{"formula": "unsupported 7-cation-layer Hf0.5Zr0.5O2 (001) slab cleaved from the monoclinic P21/c phase", "case": "alternating Hf/Zr atomic layers, clean surfaces", "xc": "r2SCAN+rVV10", "remark": "not checked against measurements; the k-mesh can miss a band edge", "bulk-referenced EA on the higher-vacuum-level side of the slab [eV]": 3.41, "E_vac − E_CBM(bulk) at the face with the lower vacuum level [eV]": 3.29}
{"formula": "a free-standing (101) film of 8 cation layers cut from polar orthorhombic (Pca21) HfO2", "case": "polar axis c, with 2 × (F⁻ added on the positive face and O replaced by F on the negative face) per 36 Å² cell", "xc": "one-shot HSE06 on r2SCAN+rVV10 orbitals and geometries", "remark": "not checked against measurements; it may have no barrier to the lower form; only metastable; the k-mesh can miss a band edge", "electron affinity (EA) based on the bulk conduction band edge, on the face with positive polarisation charge [eV]": 1.99, "depth of the bulk conduction band minimum below the vacuum level of the negative polar face [eV]": 1.52}
{"formula": "slab model of the antipolar orthorhombic Pbca ZrO2 (100) surface (free-standing, 6 cation layers)", "case": "pristine surface, indexed using lattice parameters 10.1, 5.3 and 5.1 Å", "xc": "one-shot HSE06 on r2SCAN+rVV10 orbitals and geometries", "remark": "not checked against measurements; the k-mesh can miss a band edge", "χ (bulk CBM, two-surface average) [eV]": 2.95}